compound	symmetry	theory	result	experiment
triclinic Zr11NbSbTe3	P1	r²SCAN	mass density 7.32 g/cm³; energy above the lowest-energy combination of other phases 35 meV/atom; cohesive energy 5.44 eV per atom; electronic DOS g(E_F) 0.73 per eV per atom	-
orthorhombic TbBS3	Pna21	r2SCAN, for one domain at 0 K	absolute value of the piezoelectric charge constant d_33 along the c axis 0.3 pC/N	-
rhombohedral rubidium cadmium fluoride	R-3	r²SCAN	V/N 19.0 Å3/atom	-
monoclinic Sr3O2I2	C2/m	r2SCAN+rVV10	energy separation to the next band at the valence band maximum 0.52 eV; smallest vertical gap to the next band up among states near the conduction band edge 0.86 eV; minimum splitting between the top two valence bands near the VBM 0.30 eV; absolute CBM offset between spin channels 0.00 eV; magnitude of the exchange splitting of the valence band edge 0.00 eV; mean effective mass m* of the heavier charge carrier 7.05 m_e	-
rhombohedral cesium tin chloride	R3m	at 0 K, r2SCAN+rVV10	largest clamped electro-optic coefficient 69.07 pm/V; maximum clamped electro-optic figure of merit n³r 655.8 pm/V; maximum ratio of clamped n³r to the dielectric constant in the field direction 23.16 pm/V	-
PbLaAlS4	P21	at 0 K, r2SCAN	largest clamped electro-optic coefficient 9.62 pm/V; maximum clamped electro-optic figure of merit n³r 154.7 pm/V; maximum ratio of clamped n³r to the dielectric constant in the field direction 6.29 pm/V	-
tetragonal Li5TaSi2O9	P4mm	r²SCAN	mass density 3.81 g/cm³; energy above the lowest-energy combination of other phases 105 meV/atom; cohesive energy 5.68 eV per atom	-
Tl2PtCl6	Fm-3m	r2SCAN+rVV10	mass density 5.95 g/cm³; energy above the lowest-energy combination of other phases -126 meV/atom; cohesive energy 3.12 eV per atom	density = 5.76 g/cm³ (290 K)